| formula | space group | case | method | calculated lowest direct band-gap energy E_dir [eV] | maximum atom-resolved spin moment [Bohr magnetons] |
|---|---|---|---|---|---|
| MnBaCO3F2 | P63/m | alternating spin-up and spin-down (0001) planes | PBE0-1/3 | 7.630 | 4.380 |